{"compound": "hcp La", "space_group": "P63/mmc", "system": "at 2 GPa", "method": "WC", "remark": "doubtful", "average vF [10⁵ m/s]": 3.600}